Simulation summary

RPBE predicts that phosphorus diffusion along the Σ11 (113)[11̄0] symmetric tilt grain boundary in face-centered cubic iridium (remark: the same calculation in r2SCAN missed its lab check) has an energy of the substitutional P above the most stable state of P there of 0.00 eV, an energy of the pair of substitutional P and a vacancy on Ir sites above the most stable state of P there of 0.46 eV and an energy of the P interstitial or interstitialcy above the most stable state of P there of 0.49 eV.